C$_{20}$H$_{10}$N$_2$ (space group P$\bar{1}$), at p = 6 GPa
functional: TASK
hole mass (harmonic mean over directions): 1.851 m_e

Ca$_2$OsBiO$_6$ (space group R$\bar{3}$)
functional: DFT (PBEsol)
energy of formation: -1.9 eV per atom

Fe$_4$PtPd (space group F$\bar{4}$3m)
functional: MACE-MPA-0 (machine-learned potential)
lowest optical phonon at the zone centre (negative if imaginary): 105.4 cm⁻¹

MoPdSi (space group Pnma)
functional: DFT (r2SCAN)
bulk modulus: 227 GPa